Calculated properties

We ran DFT (PBE) on a (11-20) slab of hexagonal CdS (10.5 Å film) and found that its mean distance to the nearest neighbour is 2.514 Å, its distance between the film's outermost nuclei is 8.641 Å and its shortest distance between two atoms is 2.462 Å.